First-principles data

Formula, Space group, System, Theory, Remark, Result
GeSb4Se7, P-3m1, +3% shear strain between [1-100] and [0001], r²SCAN+rVV10, -, E_strain 1.821 meV per atom; shear stress τ 0.769 GPa
Cs5F2H3, "C2/m, No. 12", ε_biax = -1.2% in the (001) plane, DFT (r2SCAN), -, E_strain 0.784 meV per atom; average of the two in-plane principal stresses (tension taken as positive) -0.357 GPa
Na2LaBiS4, P2/m, +1.5% uniaxial strain along [100], DFT (PBEsol), -, E_strain 0.761 meV per atom; longitudinal stress in uniaxial tension (+) or compression (−) 0.668 GPa
InN, -, "-2.4% strain along [11-20], no Poisson relaxation", PET-MAD-S 1.6 (machine-learned potential), -, E_strain 6.276 meV per atom; longitudinal stress in uniaxial tension (+) or compression (−) -5.505 GPa
Ag2In2S3Se, "C2, No. 5", "+1.5% (001) biaxial strain, out-of-plane dimension fixed", DFT-LDA, -, E_strain 4.623 meV per atom; average of the two in-plane principal stresses (tension taken as positive) 1.985 GPa
Al2GaNP2, "P3m1, No. 156", "+1% (0001) biaxial strain, out-of-plane dimension fixed", DFT (r2SCAN), -, E_strain 2.542 meV per atom; average of the two in-plane principal stresses (tension taken as positive) 2.447 GPa
Pd4Ru2Sc3Zr3, "I4/mmm, No. 139", ε_biax = +1.6% in the (110) plane, DFT (r2SCAN), doubtful, E_strain 7.232 meV per atom
AlCdGaSe3Te, "P1, No. 1", "+3% (100) biaxial strain, out-of-plane dimension fixed", DFT (r2SCAN), -, E_strain 13.21 meV per atom; average of the two in-plane principal stresses (tension taken as positive) 2.369 GPa
Ag2Cu2Te4Ti, "I-42m, No. 121", ε_biax = +1.5% in the (001) plane, DFT (PBEsol), -, E_strain 2.286 meV per atom; average of the two in-plane principal stresses (tension taken as positive) 0.949 GPa
Mg2NiSc2, "I4/mmm, No. 139", ε_biax = -2% in the (001) plane, OFR2, doubtful, E_strain 3.599 meV per atom
In3GaAs4, P-4m2, -0.75% biaxial strain in the (110) plane, BEEF-vdW, -, E_strain 0.666 meV per atom; average of the two in-plane principal stresses (tension taken as positive) -0.515 GPa
Ga2MoWO8F2, P-4m2, -1.6% uniaxial strain along [100], PET-OMat-S+D3(BJ) (machine-learned potential), -, E_strain 1.852 meV per atom; longitudinal stress in uniaxial tension (+) or compression (−) -2.704 GPa